Simulation summary

With WC, we obtain for the (111) surface plane of diamond cubic Si (18.8 Å film with H-terminated surfaces) a calculated smallest direct gap of 1.504 eV. Measurements on bulk Si (Fd-3m) find a smallest direct gap of 3.4 eV (298 K, at Γ).